DFT results

At the transition-state theory on r2SCAN+rVV10 level, tricarbonyl(trimethylenemethane)ruthenium adsorbed on a full inhibitor layer of methanethiol (bound by MeSH → CH3S* + ½ H2; 6.1 per nm²), less one molecule per cell, on clean Cu(111) (in-plane cell area 1.48 nm²) (remark: not checked against measurements; with estimated vibrations) shows a kB T² d ln k_des/dT for molecular desorption at 250 °C of 0.70 eV, a log10 A (s⁻¹), molecular desorption, 250 °C of 17.6, a log10 of the rate coefficient for molecular desorption in s⁻¹ at 150 °C of 9.1, a log10 of the rate coefficient for molecular desorption in s⁻¹ at 250 °C of 10.8 and a log10 of the rate coefficient for molecular desorption in s⁻¹ at 350 °C of 11.8.